{"compound": "trigonal Ge2Sn4Se5Te", "space_group": "No. 156", "system": "shear strain of +3% between the [1-100] and [11-20] directions", "method": "DFT (PBEsol)", "energy relative to the unstrained cell [meV/atom]": 2.432, "shear stress [GPa]": 0.984}
{"compound": "monoclinic TcPdO4", "space_group": "No. 14", "system": "under biaxial strain of +3% in the (001) plane", "method": "MACE-MPA-0 (machine-learned potential)", "energy relative to the unstrained cell [meV/atom]": 12.08, "mean in-plane stress, positive in tension [GPa]": 5.347}